Simulation summary

CaCu4In8 (space group #12), point defect V(In) (q = 0) (site 4 of 4), 26-atom simulation cell, with respect to the elemental phases
functional: HSE06
remark: doubtful: it includes the strain energy of another functional's geometry
formation enthalpy: -0.1 eV

Cu4Ge4Ta5 (space group #2), point defect N(i) (q = 0), 26-atom simulation cell, with respect to the elemental phases
functional: r²SCAN
formation enthalpy: -0.4 eV

AlAsGa4Sb4 (space group #8), point defect V(Ga) (q = 0) (site 4 of 4), 30-atom simulation cell, with respect to the elemental phases
functional: LDA
remark: doubtful: it includes the strain energy of another functional's geometry
formation enthalpy: 2.4 eV

ScCo2NiC (space group P4/mmm), neutral C-on-Ni antisite, 30-atom cell, from the pure elements
functional: optB88-vdW
remark: doubtful: it includes the strain energy of another functional's geometry
formation enthalpy: 1.0 eV

HfZrTi2N4 (space group P4/mmm), neutral N vacancy (next to 4 Hf and 2 Ti), 32-atom cell, from the pure elements
functional: r2SCAN+SOC
formation enthalpy: 3.7 eV

Rh2CoAl3 (space group P4/mmm), neutral Co vacancy, 24-atom cell, from the pure elements
functional: LDA
remark: doubtful
formation enthalpy: 1.4 eV

Al3CuGe2Y3 (space group #157), point defect V(Y) (q = 0), 27-atom simulation cell, with respect to the elemental phases
functional: vdW-DF-cx
remark: doubtful: it includes the strain energy of another functional's geometry
formation enthalpy: 3.3 eV

Ni6SnZn (space group #187), point defect Zn(Ni) (q = 0) (site 2 of 2), 24-atom simulation cell, with respect to the elemental phases
functional: r²SCAN
formation enthalpy: -0.2 eV

AgCu19 (space group #2), point defect V(Cu) (q = 0) (site 9 of 10), supercell of 40 atoms, under silver-rich conditions
functional: rev-vdW-DF2
remark: doubtful: it includes the strain energy of another functional's geometry
formation enthalpy: 1.0 eV

Cd7HgSe8 (space group P3m1), neutral Cd vacancy (site 3 of 7), 48-atom cell, from the pure elements
functional: TM
remark: doubtful: it includes the strain energy of another functional's geometry
formation enthalpy: 3.1 eV

ordered Ge0.75Si0.25 (space group #143), point defect V(Si) (q = 0) (site 3 of 3), supercell of 72 atoms, under germanium-rich conditions
functional: GGA-PBEsol
remark: doubtful
formation enthalpy: 1.9 eV

Pb5S5SnTe (space group #8), point defect Pb(i) (q = 0), 36-atom simulation cell, with respect to the elemental phases
functional: r2SCAN+rVV10
formation enthalpy: 1.1 eV